We ran r2SCAN meta-GGA on ZrSbH (P4/nmm) and found that its incompressibility is 106 GPa. When Nb6Mo5Os (Immm) is calculated with r2SCAN meta-GGA, the incompressibility is 236 GPa.